DFT-r2SCAN predicts that Sc2Fe5ZnB2 (P4/mbm) has a states at the Fermi level per eV per atom of its element (Sc 3d) of 0.25, a states at the Fermi level per eV per atom of its element (Fe 3d) of 0.68, a states at the Fermi level per eV per atom of its element (Zn 3d) of 0.011 and a states at the Fermi level per eV per atom of its element (B 2p) of 0.17. r2SCAN+rVV10 gives La6RhBi2 (P-62m, hexagonal) a states at the Fermi level per eV per atom of its element (La 5d) of 0.94, a states at the Fermi level per eV per atom of its element (La 4f) of 0.083, a states at the Fermi level per eV per atom of its element (Rh 4d) of 0.24, a states at the Fermi level per eV per atom of its element (Bi 6s) of 0.014 and a states at the Fermi level per eV per atom of its element (Bi 6p) of 0.11. DFT-r2SCAN predicts that MgTiRh2 (Fm-3m) has a states at the Fermi level per eV per atom of its element (Ti 3d) of 0.22 and a states at the Fermi level per eV per atom of its element (Rh 4d) of 0.091. DFT-r2SCAN gives LaPt4P6 (C2/c, monoclinic) a states at the Fermi level per eV per atom of its element (La 5d) of 0.91, a states at the Fermi level per eV per atom of its element (La 4f) of 0.090, a states at the Fermi level per eV per atom of its element (Pt 5d) of 0.12 and a states at the Fermi level per eV per atom of its element (P 3p) of 0.14. r2SCAN+U+rVV10 predicts that TlCrBr3 (Pm-3m, cubic) has a states at the Fermi level per eV per atom of its element (Tl 6s) of 0.00, a states at the Fermi level per eV per atom of its element (Tl 6p) of 0.004, a states at the Fermi level per eV per atom of its element (Cr 3d) of 0.53 and a states at the Fermi level per eV per atom of its element (Br 4p) of 0.059. DFT-r2SCAN predicts that ScHfGe (P4/nmm, tetragonal) has a states at the Fermi level per eV per atom of its element (Sc 3d) of 0.60, a states at the Fermi level per eV per atom of its element (Hf 5d) of 0.78, a states at the Fermi level per eV per atom of its element (Ge 4s) of 0.007 and a states at the Fermi level per eV per atom of its element (Ge 4p) of 0.14. DFT-r2SCAN predicts that Cs2MgZn3F12 (R-3m) has a states at the Fermi level per eV per atom of its element (Zn 3d) of 0.49 and a states at the Fermi level per eV per atom of its element (F 2p) of 0.28. DFT-r2SCAN gives CaMg5In6 (Immm, orthorhombic) a states at the Fermi level per eV per atom of its element (Ca 3d) of 0.51, a states at the Fermi level per eV per atom of its element (In 5s) of 0.086 and a states at the Fermi level per eV per atom of its element (In 5p) of 0.46. DFT-r2SCAN predicts that Sc12Pt6In (Im-3, cubic) has a states at the Fermi level per eV per atom of its element (Sc 3d) of 0.92, a states at the Fermi level per eV per atom of its element (Pt 5d) of 0.078, a states at the Fermi level per eV per atom of its element (In 5s) of 0.005 and a states at the Fermi level per eV per atom of its element (In 5p) of 0.23. r2SCAN+U gives CuPtO2 (Pmmm, orthorhombic) a states at the Fermi level per eV per atom of its element (Cu 3d) of 0.49, a states at the Fermi level per eV per atom of its element (Pt 5d) of 0.42 and a states at the Fermi level per eV per atom of its element (O 2p) of 0.16. DFT-r2SCAN gives Hf3Ga2Sb (Pbcm, orthorhombic) a states at the Fermi level per eV per atom of its element (Hf 5d) of 0.70, a states at the Fermi level per eV per atom of its element (Ga 4s) of 0.029, a states at the Fermi level per eV per atom of its element (Ga 4p) of 0.18, a states at the Fermi level per eV per atom of its element (Sb 5s) of 0.011 and a states at the Fermi level per eV per atom of its element (Sb 5p) of 0.086. DFT-r2SCAN gives CaLaNi6Pd2B2 (P6/mmm, hexagonal) a states at the Fermi level per eV per atom of its element (Ca 3d) of 0.18, a states at the Fermi level per eV per atom of its element (La 5d) of 0.26, a states at the Fermi level per eV per atom of its element (La 4f) of 0.031, a states at the Fermi level per eV per atom of its element (Ni 3d) of 0.29, a states at the Fermi level per eV per atom of its element (Pd 4d) of 0.25 and a states at the Fermi level per eV per atom of its element (B 2p) of 0.21. DFT-r2SCAN predicts that Ta3O2 (Aem2) has a states at the Fermi level per eV per atom of its element (Ta 5d) of 0.072 and a states at the Fermi level per eV per atom of its element (O 2p) of 0.008. DFT-r2SCAN gives BaNiPdAs2 (I-4m2, tetragonal) a states at the Fermi level per eV per atom of its element (Ba 5d) of 0.54, a states at the Fermi level per eV per atom of its element (Ni 3d) of 1.00, a states at the Fermi level per eV per atom of its element (Pd 4d) of 0.42, a states at the Fermi level per eV per atom of its element (As 4s) of 0.031 and a states at the Fermi level per eV per atom of its element (As 4p) of 0.62. DFT-r2SCAN predicts that V2CrPd (P4/mmm) has a states at the Fermi level per eV per atom of its element (V 3d) of 1.32, a states at the Fermi level per eV per atom of its element (Cr 3d) of 0.30 and a states at the Fermi level per eV per atom of its element (Pd 4d) of 0.37. DFT-r2SCAN gives Ca2Cu3Si5 (Ibam) a states at the Fermi level per eV per atom of its element (Ca 3d) of 0.15, a states at the Fermi level per eV per atom of its element (Cu 3d) of 0.088 and a states at the Fermi level per eV per atom of its element (Si 3p) of 0.21. DFT-r2SCAN gives Ca2RuCu3Ga4 (P-4m2) a states at the Fermi level per eV per atom of its element (Ca 3d) of 0.29, a states at the Fermi level per eV per atom of its element (Ru 4d) of 0.68, a states at the Fermi level per eV per atom of its element (Cu 3d) of 0.086, a states at the Fermi level per eV per atom of its element (Ga 4s) of 0.050 and a states at the Fermi level per eV per atom of its element (Ga 4p) of 0.40. DFT-r2SCAN predicts that ScRhZn2 (I4/mmm) has a states at the Fermi level per eV per atom of its element (Sc 3d) of 0.36, a states at the Fermi level per eV per atom of its element (Rh 4d) of 0.29 and a states at the Fermi level per eV per atom of its element (Zn 3d) of 0.005. DFT-r2SCAN gives Sc3Ir2In (P4/mmm, tetragonal) a states at the Fermi level per eV per atom of its element (Sc 3d) of 0.36, a states at the Fermi level per eV per atom of its element (Ir 5d) of 0.11, a states at the Fermi level per eV per atom of its element (In 5s) of 0.035 and a states at the Fermi level per eV per atom of its element (In 5p) of 0.32. DFT-r2SCAN gives Zr2Ni4InAl (P-3m1, trigonal) a states at the Fermi level per eV per atom of its element (Zr 4d) of 0.81, a states at the Fermi level per eV per atom of its element (Ni 3d) of 0.43, a states at the Fermi level per eV per atom of its element (In 5s) of 0.025, a states at the Fermi level per eV per atom of its element (In 5p) of 0.62 and a states at the Fermi level per eV per atom of its element (Al 3p) of 0.52. DFT-r2SCAN gives Ba2Au4In2Al (I4/mmm, tetragonal) a states at the Fermi level per eV per atom of its element (Ba 5d) of 0.52, a states at the Fermi level per eV per atom of its element (Au 5d) of 0.049, a states at the Fermi level per eV per atom of its element (In 5s) of 0.059, a states at the Fermi level per eV per atom of its element (In 5p) of 0.67 and a states at the Fermi level per eV per atom of its element (Al 3p) of 0.29. DFT-r2SCAN predicts that ZrRhAuZn (I-4m2, tetragonal) has a states at the Fermi level per eV per atom of its element (Zr 4d) of 0.33, a states at the Fermi level per eV per atom of its element (Rh 4d) of 0.19, a states at the Fermi level per eV per atom of its element (Au 5d) of 0.052 and a states at the Fermi level per eV per atom of its element (Zn 3d) of 0.003. r2SCAN+U+rVV10 gives Cu2BCl6 (Ibam, orthorhombic) a states at the Fermi level per eV per atom of its element (Cu 3d) of 0.33, a states at the Fermi level per eV per atom of its element (B 2p) of 0.002 and a states at the Fermi level per eV per atom of its element (Cl 3p) of 0.059. DFT-r2SCAN predicts that Pd5PtAu2 (Pbam, orthorhombic) has a states at the Fermi level per eV per atom of its element (Pd 4d) of 1.28, a states at the Fermi level per eV per atom of its element (Pt 5d) of 1.58 and a states at the Fermi level per eV per atom of its element (Au 5d) of 0.21.